Computed values

| Formula | Symmetry | Case | Functional | Remark | Result |
|---|---|---|---|---|---|
| Ta3Al2C2 | R-3m, no. 166 | - | DFT (r2SCAN) | - | energy of formation -0.52 eV per atom |
| Sc3CoSi2 | Pnma, no. 62 | - | DFT (r2SCAN) | the magnetic order is undecided | largest atomic moment 0.81 μB; magnetisation 0.02 T; size of the spin polarisation at Fermi level 16 %; lead of parallel spins over the best other order 0.0 meV per magnetic atom |
| Ba4Au2WO6 | P-3m1, no. 164 | - | TASK | - | calculated excess of the least direct gap over the band gap in TASK 0.03 eV |
| Sc9In2N8 | R-3m, no. 166 | NM calculation | r2SCAN+rVV10 | - | volume 13.0 Å³ per atom |
| LiRhAl2 | Fm-3m | (111) surface, sites: 2 | RPA, on RPBE's structures | - | adsorption energy of CO in the RPA -0.66 eV |
| La2Os | Pnma, no. 62 | (001)-oriented surface | DFT (r2SCAN) | - | work function 2.41 eV |
| ScMg2 | P-3m1 | (10-13) surface | DFT (r2SCAN) | - | surface energy 0.89 J/m² |
| AgAu6Sc7O14 | R-3, no. 148 | - | the study of doping limits (r2SCAN, against HSE06's band edges) | - | p-type doping limit above the valence-band top -1.34 eV; n-type doping limit below the conduction-band bottom 1.95 eV |
| SrMnO3 | Pnma | - | r2SCAN+rVV10 | - | energy of formation -2.67 eV per atom |
| V7Te | Im-3m | - | DFT (r2SCAN) | - | volume 14.1 Å³ per atom |
| BaIr3O6 | C2/m, no. 12 | - | DFT (r2SCAN) | - | shear modulus 48 GPa; Young's modulus 126 GPa |
| SrBe2N2 | I4/mcm | - | DFT (r2SCAN) | - | density 3.75 g/cm³; energy above competing phases -122 meV/atom; cohesive energy 5.02 eV/atom |